Simulation summary

GGA-PBEsol gives BaNi$_2$Al$_9$ [P6/mmm] a density of 3.897 g/cm³, a mean distance to the nearest neighbour of 2.523 Å, a lattice constant a of 7.893 Å, a lattice constant c of 3.930 Å and a mean distance from Ni to its 9 nearest neighbours of 2.467 Å. Experimentally, BaNi2Al9 (P6/mmm) has a density of 3.8 g/cm³ (single crystal, measured density) and a = 7.93, c = 3.96 Å (single crystal, X-ray diffraction).
LDA gives a neutral Hf-site vacancy in a sheet of HfSe$_2$ (36-atom host supercell, Hf-rich regime) (remark: doubtful: it includes the strain energy of another functional's geometry) a formation energy of 7.19 eV.
MACE-MPA-0+D3(BJ) (machine-learned potential) gives SnHf2TiO8 [P3m1] a formation energy of -2.81 eV per atom.
PBEsol+U gives a neutral O-site vacancy (site 1 of 3) in LiCr$_3$O$_8$ [Pnnm] (simulation box of 48 atoms) (remark: not the ground state) a net spin moment of the cell of 14 μB and a largest spin moment on one atom of 2.748 μB.
r²SCAN gives Fe substituting for Pb in PbCdTe2 [R-3m] (1 in 7) a density of states within about 0.4 eV of the Fermi level of 0.188 states/eV per atom, a spin polarisation near the Fermi level of -45.58 %, a net spin moment of the cell of 3.997 μB and a largest spin moment on one atom of 3.377 μB.
PBE+D3 predicts that a neutral Sr-site vacancy (next to 1 S and 5 Se) in ordered SrSe$_{0.5}$S$_{0.5}$ [P4/nmm] (simulation box of 32 atoms) (remark: doubtful: the moment doesn't fit the electron count, so bands are partly filled on this k-mesh) has a net spin moment of the cell of 1.542 μB and a largest spin moment on one atom of 0.506 μB.
SevenNet-0 (machine-learned potential) gives a neutral Ta-site vacancy in ordered Ta$_{0.5}$Nb$_{0.5}$C [R$\bar{3}$m] (28-atom cell, chemical potentials of the pure elements) a formation energy of 3.51 eV.
LDA gives a 2D sheet of 1T-CoTe$_2$ (1 layer thick) (remark: doubtful: it includes the strain energy of another functional's geometry) a formation energy of -0.03 eV per atom.
rSCAN gives the (100) surface of LiFeP [P4/nmm] (3.6 Å film) (remark: doubtful: it includes the strain energy of another functional's geometry) a surface energy of 1.69 J/m².
PBE0@PBE predicts that a Na$_3$Cl$_2$Br(110) slab [I4/mmm] (11.4-Å-thick slab) has a calculated smallest direct gap of 6.700 eV.
GGA-PBE predicts that Ba4Al2TaNbO12 [I4/mmm] has a density of 6.754 g/cm³, a mean distance to the nearest neighbour of 2.146 Å, a lattice constant a of 5.704 Å, a lattice constant c of 16.16 Å, a mean distance from Ta to its 6 nearest neighbours of 2.005 Å and a mean distance from Nb to its 6 nearest neighbours of 2.006 Å.
GGA-PBEsol predicts that a Ga-for-Ge substitution (next to 6 Ag and 3 Sc) in ScAgGe [P31m] (1/18 substitution) has a density of states within about 0.4 eV of the Fermi level of 0.270 states/eV per atom.